1. Ni3GeSe4 in I-42m, neutral Se interstitial, 32-atom cell: mBEEF (remark: doubtful: the cells may differ in a second way, such as a distortion that only some of them made, so their differences needn't come from the stated change) density of states within about 0.4 eV of the Fermi energy 0.577 states/eV per atom